Within r2SCAN+U, Ti2RuO6 (space group Cmmm) is found to have a net magnetic moment of 0.00 μB per atom. CrP2N5 (space group Pbam) was studied in r2SCAN+rVV10, where its net magnetic moment equals 0.12 μB per atom. Within r²SCAN, BaTa3Zn5 (space group Cmce) is found to have a net magnetic moment of 0.00 μB per atom. ZnWSiN4 (space group Pna21) was studied in r²SCAN, where its net magnetic moment equals 0.00 μB per atom. Pt3P4 (space group P-1) was studied in r2SCAN+rVV10, where its net magnetic moment equals 0.00 μB per atom. Within r²SCAN, MnHfN2 (space group I41/amd) is found to have a net magnetic moment of 1.12 μB per atom. Within r2SCAN+U, Li22Co11O20F4 (space group C2) (remark: the magnetic order is undecided) is found to have a net magnetic moment of 0.58 μB per atom. Within r²SCAN, LaCu3O6 (space group R-3m) is found to have a net magnetic moment of 0.00 μB per atom. Li2Ni5MnO8 (space group P4122) was studied in r2SCANh (remark: the magnetic order is undecided), where its net magnetic moment equals 0.19 μB per atom. ordered Ba0.4Ca0.6O (space group R-3m) was studied in r²SCAN, where its net magnetic moment equals 0.00 μB per atom. Within r²SCAN, NaCl-type PaP is found to have a net magnetic moment of 0.00 μB per atom. Within r²SCAN, Pt3RhO5 (space group P-3m1) (remark: the magnetic order is undecided) is found to have a net magnetic moment of 0.05 μB per atom.